Calculated properties

compound & case & method & remark & Δ_rE for separately adsorbed species [eV] \\
\hline
Al(CH₃)₃(ads) → Al(CH₃)₂(ads) + CH₃(ads) on RuAl(100) (Al termination, F precoverage 14.9 nm⁻²) & surface cell area 1.07 nm² & rev-vdW-DF2 & this method puts whole depositions too far uphill; the surface itself rearranges & -0.66 \\